{"compound": "a-In-Zn-O (cation ratio In:Zn = 1:5)", "system": "O atom (bonded to 1 In and 3 Zn; 3.01 Å from the defect) at an O vacancy holding two H (charge +2; as one H on metal and a hydroxyl; the missing O was bonded to 4 Zn; nearest metals Zn at 1.9 Å, Zn at 2.0 Å, Zn at 2.2 Å, Zn at 2.4 Å and Zn at 2.7 Å)", "method": "LAK on r²SCAN geometries", "remark": "such values missed their lab check; a learned potential made the glass", "nuclear quadrupole coupling constant C_Q of ¹⁷O [MHz]": 1.01}
{"compound": "amorphous In-Ga oxide (In:Ga = 2:1)", "system": "O atom (bonded to 4 In at 2.15 to 2.36 Å), defect-free, quenched sample 4", "method": "HSE06 on r²SCAN geometries", "remark": "such values missed their lab check; a learned potential made the glass", "nuclear quadrupole coupling constant C_Q of ¹⁷O [MHz]": 2.74}
{"compound": "a-Ga-Zn-O (cation ratio Ga:Zn = 2:1)", "system": "O atom (bonded to 2 Ga and 2 Zn; 2.74 Å from the defect) at interstitial H (charge +1; as a hydroxyl; nearest metals Ga at 2.5 Å, Ga at 2.6 Å, Ga at 2.7 Å, Zn at 2.9 Å and Ga at 2.9 Å)", "method": "LAK on r²SCAN geometries", "remark": "such values missed their lab check; a learned potential made the glass; includes a lasting rearrangement of the glass", "nuclear quadrupole coupling constant C_Q of ¹⁷O [MHz]": -4.27}
{"compound": "a-In-Zn-O (cation ratio In:Zn = 1:2)", "system": "O atom (bonded to 2 In and 2 Zn; 2.82 Å from the defect) at interstitial H (charge -1; as H on metal; nearest metals In at 1.8 Å, Zn at 1.9 Å, Zn at 2.1 Å, In at 2.9 Å and In at 2.9 Å)", "method": "HSE06 on r²SCAN geometries", "remark": "such values missed their lab check; a learned potential made the glass; usually not the lowest form at this charge", "nuclear quadrupole coupling constant C_Q of ¹⁷O [MHz]": 2.49}
{"compound": "amorphous In-Zn oxide (In:Zn = 1:1)", "system": "O atom (bonded to 2 In and 1 Zn; to 3 In and 1 Zn without the defect; 2.12 Å from the defect) at interstitial H (charge +1; as a hydroxyl; nearest metals In at 2.6 Å, In at 2.6 Å, In at 2.8 Å, Zn at 2.9 Å and Zn at 3.1 Å)", "method": "DFT-r2SCAN", "remark": "such values missed their lab check; a learned potential made the glass", "nuclear quadrupole coupling constant C_Q of ¹⁷O [MHz]": 3.61, "electric-field-gradient (EFG) asymmetry η": 0.75}
{"compound": "a-In-Ga-O (cation ratio In:Ga = 1:2)", "system": "O atom (bonded to 1 In and 2 Ga at 1.87 to 2.17 Å), defect-free, quenched sample 8", "method": "HSE06 on r²SCAN geometries", "remark": "such values missed their lab check; a learned potential made the glass", "nuclear quadrupole coupling constant C_Q of ¹⁷O [MHz]": 3.81}
{"compound": "amorphous In-Ga-Zn oxide (In:Ga:Zn = 2:3:1)", "system": "O atom (bonded to 1 In and 2 Ga; 2.78 Å from the defect) at an O vacancy holding one H (charge +1; as H on metal; the missing O was bonded to 1 In and 2 Ga; nearest metals Ga at 1.8 Å, In at 2.2 Å, Ga at 2.5 Å, Ga at 3.4 Å and Ga at 3.8 Å)", "method": "DFT-r2SCAN", "remark": "such values missed their lab check; a learned potential made the glass; the sign means little, as η is near 1", "nuclear quadrupole coupling constant C_Q of ¹⁷O [MHz]": 4.20, "electric-field-gradient (EFG) asymmetry η": 0.90}
{"compound": "amorphous mixed oxide of indium, gallium and zinc in the atomic proportions 1:2:1", "system": "O atom (neighbours Zn at 1.96 Å (which has 4 O), Ga at 1.97 Å (5 O), Ga at 1.97 Å (5 O); 2.56 Å from the defect) at an O vacancy holding one H (charge +1; as H on metal; the missing O was bonded to 1 In and 2 Zn; nearest metals Zn at 1.9 Å, In at 1.9 Å, Zn at 1.9 Å, Ga at 3.5 Å and Ga at 3.7 Å)", "method": "DFT-r2SCAN", "remark": "such values missed their lab check; a learned potential made the glass; includes a lasting rearrangement of the glass", "nuclear quadrupole coupling constant C_Q of ¹⁷O [MHz]": 5.34, "electric-field-gradient (EFG) asymmetry η": 0.42}
{"compound": "a-In-Zn-O (cation ratio In:Zn = 2:1)", "system": "O atom (bonded to 3 In and 1 Zn at 2.00 to 2.32 Å), defect-free, quenched sample 7", "method": "HSE06 on r²SCAN geometries", "remark": "such values missed their lab check; a learned potential made the glass", "nuclear quadrupole coupling constant C_Q of ¹⁷O [MHz]": -3.21}
{"compound": "amorphous mixed oxide of indium, gallium and zinc in the atomic proportions 2:1:3", "system": "O atom (bonded to 1 In, 1 Ga and 2 Zn; 3.63 Å from the defect) at an O vacancy (charge 0; the missing O was bonded to 1 In and 3 Zn; nearest metals In at 1.4 Å, Zn at 1.9 Å, Zn at 2.0 Å, Zn at 2.2 Å and Zn at 3.2 Å)", "method": "LAK on r²SCAN geometries", "remark": "such values missed their lab check; a learned potential made the glass", "nuclear quadrupole coupling constant C_Q of ¹⁷O [MHz]": -2.12}
{"compound": "amorphous Ga-Zn oxide (Ga:Zn = 5:1)", "system": "O atom (bonded to 3 Ga; 2.92 Å from the defect) at interstitial H (charge -1; as a hydroxyl; nearest metals Ga at 2.5 Å, Ga at 2.5 Å, Ga at 2.5 Å, Zn at 2.6 Å and Ga at 3.2 Å)", "method": "HSE06 on r²SCAN geometries", "remark": "such values missed their lab check; a learned potential made the glass; metals trap two of the electrons", "nuclear quadrupole coupling constant C_Q of ¹⁷O [MHz]": 5.28}
{"compound": "amorphous mixed oxide of indium, gallium and zinc in the atomic proportions 3:2:1", "system": "O atom (bonded to 3 In and 1 Zn; 3.43 Å from the defect) at interstitial H (charge -1; as a hydroxyl; nearest metals Ga at 2.3 Å, In at 2.5 Å, Ga at 2.5 Å, In at 2.6 Å and In at 2.9 Å)", "method": "HSE06 on r²SCAN geometries", "remark": "such values missed their lab check; a learned potential made the glass; metals trap two of the electrons, and in HSE06 such forms are almost never as stable as charge +1; includes a lasting rearrangement of the glass", "nuclear quadrupole coupling constant C_Q of ¹⁷O [MHz]": 3.08}